compound, system, method, ²⁷Al nuclear quadrupole coupling constant (NQCC) [MHz], net spin within the atom's Voronoi cell [electrons]
w-AlN, "Cr replacing Al (Cr_Al), charge +2, spin 1/2, about Cs symmetry, nucleus: Al with 4 N at 1.87 to 1.97 Å, 3.16 Å from the atom with the most spin, mean of 2 alike", DD-PBE0 on HSE06 geometries, 8.01, 0.005